First-principles data

With r²SCAN+rVV10, we obtain for a 5-atom Ru cluster on bare α-Al2O3(0001) (lowest heaped or upright form) a minimum Ru–Ru distance within the cluster of 2.27 Å, a closest contact with a surface O atom of 2.09 Å, a net Bader charge of the cluster of -0.13 e, a sum of the Hirshfeld spin moments of the cluster atoms of 0.1 μ_B and an E_adh (vs. isolated cluster at its as-adsorbed geometry, positive if bound) of 5.60 eV.

Calculations on a 2-atom Ru cluster on Cu(100) (lowest heaped or upright form) with r²SCAN+rVV10 yield a minimum Ru–Ru distance within the cluster of 2.18 Å, a closest contact with a surface Cu atom of 2.42 Å, a net Bader charge of the cluster of -0.06 e, a sum of the Hirshfeld spin moments of the cluster atoms of 4.0 μ_B and an E_adh (vs. isolated cluster at its as-adsorbed geometry, positive if bound) of 3.78 eV.

Calculations on Ru_4 cluster on the clean RuAl(110) surface (most favorable lying-down configuration) with GGA-PBEsol yield a minimum Ru–Ru distance within the cluster of 2.34 Å, a closest contact with a surface Al atom of 2.45 Å, a net Bader charge of the cluster of -1.15 e, a sum of the Hirshfeld spin moments of the cluster atoms of 2.0 μ_B and an E_adh (vs. isolated cluster at its as-adsorbed geometry, positive if bound) of 12.98 eV.

Calculations on a 6-atom Ru cluster on monolayer 1T-PtSe2 (lowest heaped or upright form) with r²SCAN+rVV10 yield a minimum Ru–Ru distance within the cluster of 2.21 Å, a closest contact with a surface Se atom of 2.35 Å, a net Bader charge of the cluster of 0.78 e, a sum of the Hirshfeld spin moments of the cluster atoms of 0.8 μ_B and an E_adh (vs. isolated cluster at its as-adsorbed geometry, positive if bound) of 6.74 eV.